Simulation summary

| Crystal | Symmetry | Case | Method | Remark | Result |
|---|---|---|---|---|---|
| Mn5Pt | Pmmm | - | r2SCAN meta-GGA | doubtful: a missing or small moment may come from starting with too little spin, or none | formation enthalpy 0.42 eV atom⁻¹ |
| Rb2Cu2TiS4 | P42/mcm | -0.5% biaxial strain in the (001) plane | r2SCAN meta-GGA | - | hole effective mass m_h* harmonically averaged over directions 0.875 mₑ; strain-induced change in total energy 0.386 meV atom⁻¹; half-trace of the in-plane stress tensor (compression negative) -0.431 GPa |